Computed values

Ba2CaTi3O9 (space group P4/mmm), +1.5% biaxial strain in the (001) plane
functional: SevenNet-0 (machine-learned potential)
average volume per atom: 12.9 Å^3/atom